compound, symmetry, system, theory, result
Y₅O₇, "C2/m, No. 12", -, WC, DOS within ~0.4 eV of E_F 0.126 states/eV per atom
V₄Mn₅O₁₂, "C2/c, No. 15", -, r²SCAN, DOS within ~0.4 eV of E_F 0.360 states/eV per atom; spin polarisation near the Fermi level 99.82 %; largest on-site spin moment 4.143 μB
CrPd₉Ag₂, "P4/mmm, No. 123", FM, vdW-DF-cx, DOS within ~0.4 eV of E_F 1.166 states/eV per atom; spin polarisation near the Fermi level 24.14 %; largest on-site spin moment 3.054 μB
Ni₄Mo₃WSe₁₆, "C2, No. 5", -, vdW-DF-cx, DOS within ~0.4 eV of E_F 0.622 states/eV per atom
cubic silicon diphosphide, -, -, rSCAN, DOS within ~0.4 eV of E_F 0.103 states/eV per atom
Mg2Ge3ZnS6, P2/m, at 9 GPa, LDA, DOS within ~0.4 eV of E_F 0.068 states/eV per atom
Sn4Cd2STe5, P3m1, on the lattice of Sn4Ge2STe5, HSE06, DOS within ~0.4 eV of E_F 0.095 states/eV per atom
PdPtBi₂O₈, "P2/m, No. 10", -, optPBE-vdW, DOS within ~0.4 eV of E_F 0.388 states/eV per atom
Fe₂TeS₆, "P4₂/mnm, No. 136", at 5 gigapascals, PBEsol, DOS within ~0.4 eV of E_F 0.656 states/eV per atom; spin polarisation near the Fermi level -11.83 %; largest on-site spin moment 1.105 μB
CaCo₂Ge₂, "I4/mmm, No. 139", same cell size and shape as GdCo₂Ge₂, LDA, DOS within ~0.4 eV of E_F 0.564 states/eV per atom
TaSe₅, "Cmcm, No. 63", ε_biax = +1% in the (100) plane, HSEsol, DOS within ~0.4 eV of E_F 0.261 states/eV per atom
Cr2ZrTiN4, C2/m, spins parallel, r²SCAN, DOS within ~0.4 eV of E_F 0.251 states/eV per atom; spin polarisation near the Fermi level -61.88 %; largest on-site spin moment 2.562 μB
AgAlPbO₄, "I4̄, No. 82", -, r²SCAN, DOS within ~0.4 eV of E_F 0.258 states/eV per atom
LuSc₅Se₄O₄, "P1̄, No. 2", -, r²SCAN, DOS within ~0.4 eV of E_F 0.277 states/eV per atom
C₈H₆P₂O₂Te₄, "P1̄, No. 2", at 1.5 gigapascals, rev-vdW-DF2, DOS within ~0.4 eV of E_F 0.108 states/eV per atom
C14 TaCo₂, "P6₃/mmc, No. 194", ε_biax = +1% in the (0001) plane, r²SCAN, DOS within ~0.4 eV of E_F 1.358 states/eV per atom; E_strained − E_unstrained 3.945 meV atom⁻¹; ⟨σ_∥⟩ (tension positive) 4.977 GPa